First-principles data

| Compound | Symmetry | System | Functional | Work function [eV] |
|---|---|---|---|---|
| MoNi3 | Pmmn | (100) surface, 4.2 Å film | PW91 | 4.9 |
| ordered MoAs$_{0.5}$P$_{0.5}$ | Pmc2$_{1}$, no. 26 | (010) surface plane, 6.4 Å film | LDA | 3.8 |